A sheet of ZrS2I2 (P-1) (1 layer) was studied in r2SCAN+D3(BJ), where its ionization energy equals 6.35 eV.

Hg substituting for Zn in CdZnSeTe (I212121) (1 in 8) was studied in r2SCAN+SOC (remark: doubtful: it includes the strain energy of another functional's geometry), where its substitution energy equals 0.93 eV.

Mo5Al (C2/m) was studied in EAM (force field), where its bulk elastic modulus equals 196 GPa.

The neutral point defect V_Sc (14-fold site) in Sc5Ge2Te2 (Cmce, orthorhombic) (36 atoms per supercell) was studied in HISS, where its N(E) within ~0.4 eV of EF equals 0.551 states/eV per atom.

Within SG4, the neutral point defect V_Na in NaPSe3 (P-1, triclinic) (30-site supercell, all Δμ = 0 relative to the elemental phases) is found to have a formation energy E_f of 2.76 eV.

Within HSE06, an isolated sheet of ZrSe2I2 is found to have an ionization energy of 6.40 eV.

Cu2ZrSSeTe (C2/m, monoclinic) was studied in HSE06, where its theoretical band gap equals 0.91 eV.

Y3ScAl2N6 (C2/m, monoclinic) was studied in r2SCAN, where its average electron effective mass equals 0.35 m₀.

Y substituting for Rh in TiRh3 (Pm-3m) (1 in 24) was studied in OFR2, where its N(E) within ~0.4 eV of EF equals 0.848 states/eV per atom.

Within N12, CaZnSiGeN4 (I-4, tetragonal) is found to have an elastic stiffness constant C44 of 117.2 GPa, a maximum zone-centre vibrational frequency of the computational cell of 840.5 cm^-1, a Voigt-Reuss-Hill Poisson ratio ν_VRH of 0.312, a longitudinal sound speed in the polycrystalline material of 7.267 km s⁻¹, a polycrystalline shear wave velocity of 3.799 km s⁻¹ and a Debye temperature ΘD from the average sound velocity of 557.9 K.

An isolated sheet of Hf2ZrSnS8 (C2/m, monoclinic) (3-layer stack) was studied in HSE12, where its theoretical band gap equals 2.02 eV.

CuAsSe (Pnma, orthorhombic) was studied in r2SCAN+SOC, where its N(E) within ~0.4 eV of EF equals 0.129 states/eV per atom.

Zr2WCr2Mo (C2/m) was studied in TM, where its formation enthalpy equals -0.03 eV atom⁻¹.

Within PET-OMat-S (machine-learned potential), Na3VBr6 (C2, monoclinic) is found to have an arithmetic mean of the Voigt and Reuss shear moduli of 4.65 GPa, an E_Hill of 11.91 GPa, a Voigt-Reuss-Hill Poisson ratio ν_VRH of 0.280, a longitudinal sound speed in the polycrystalline material of 2.173 km s⁻¹, a polycrystalline shear wave velocity of 1.201 km s⁻¹ and a Debye temperature ΘD from the average sound velocity of 127.0 K.

The (11-20) surface of BaMgAuAg (R3m, rhombohedral) (7.1 Å slab) was studied in r2SCAN+SOC (remark: doubtful: it includes the strain energy of another functional's geometry), where its γ_surf equals 0.68 J m⁻².

Within r2SCAN, the (010) surface of AgCuAu2Sn2 (Cmme) (13.3 Å film) is found to have a γ_surf of 0.75 J m⁻².